Computed values

CoNiCu (P4mm) by HISS => net moment 0.9 μB/atom
chromium monosilicide (No. 129), (100) facet, 10.5 Å film by r2SCAN+SOC (remark: doubtful) => net moment 0.4 μB/atom
FeCo$_{4}$Pd$_{3}$Pt$_{3}$Cu (No. 6) by PBEsol => net moment 1.0 μB/atom
MnFeRhSi (F-43m) by r2SCAN => net moment 1.0 μB/atom
yttrium iridium oxide (YIr$_{2}$O$_{6}$) (No. 162), (11$\bar{2}$0) facet, 5.2 Å film by r2SCAN (remark: not the ground state) => net moment 0.3 μB/atom
Sc$_{2}$RuIr intermetallic, (110)-oriented film, about 9 Å thick, with Co for the outermost Ir by PBEsol => net moment 0.1 μB/atom
TaNi2P2, (11-20) film, about 15 Å thick (on the ordered crystal's own axes), with Co for the outermost Ni by HSE06 => net moment 0.2 μB/atom
MnFe6Al5 (Cmmm), (010) surface, 6.0 Å film by HSE06 => net moment 1.5 μB/atom
TiMnFeAl intermetallic (No. 216), (110) facet, 8.2 Å film by r2SCAN (remark: doubtful) => net moment 0.9 μB/atom
NiCo$_{4}$ intermetallic (No. 139) by r2SCAN => net moment 1.6 μB/atom
strontium manganese fluoride (SrMn$_{2}$F$_{6}$) (No. 12), (010) facet, 8.1 Å film by PBEsol (remark: not the ground state) => net moment 1.1 μB/atom
iron aluminum silicide (Fe$_{5}$Al$_{4}$Si) (No. 123), (110) facet, 8.0 Å film by vdW-DF2 => net moment 0.5 μB/atom